HfScCo (Ima2, orthorhombic) by DFT (PBEsol) (remark: doubtful) -> ΔH_mix relative to Sc2Co (I4/mcm) and Hf2Co (I4/mcm) 28.20 meV/atom